## SnSi3 [P3m1]
GFN1-xTB (tight binding) results
highest phonon frequency at q = 0 for the cell used in the calculation: 448.0 cm⁻¹
mixing energy relative to Si and Sn in the P63/mmc structure: 83.22 meV per atom

## HgIrO₃ [Cmcm]
MACE-MPA-0 (machine-learned potential) results
highest phonon frequency at q = 0 for the cell used in the calculation: 632.3 cm⁻¹

## InAlPSb [Pmm2]
PBE results
highest phonon frequency at q = 0 for the cell used in the calculation: 382.3 cm⁻¹

## B₂PN [P4/mmm]
MACE-MPA-0 (machine-learned potential) results
highest phonon frequency at q = 0 for the cell used in the calculation: 623.9 cm⁻¹

## Zn₄SO₃ [P4̄3m]
LDA results
highest phonon frequency at q = 0 for the cell used in the calculation: 498.3 cm⁻¹

## Ca₃AsPO₈ [R3m]
PBE results
highest phonon frequency at q = 0 for the cell used in the calculation: 1015 cm⁻¹

## La₂Y₂ScAl₃O₁₂ [P4̄]
MACE-MPA-0+D3(BJ) (machine-learned potential) results
highest phonon frequency at q = 0 for the cell used in the calculation: 774.6 cm⁻¹

## Hf3SnS8 [P-3m1]
r²SCAN+D3(BJ) results
highest phonon frequency at q = 0 for the cell used in the calculation: 338.2 cm⁻¹
energy of mixing ΔE_mix (reference states: HfS₂ and SnS₂, both in space group P3̄m1): 46.26 meV per atom